At the DFT-PBEsol level, Re at the Σ5 (210)[001] symmetric tilt grain boundary in fcc Cu (one solute atom per 0.86 nm²) (remark: the same calculation in r2SCAN missed its lab check) shows a segregation energy from a substitutional site in bulk Cu (negative if bound) (most stable site) of -0.17 eV.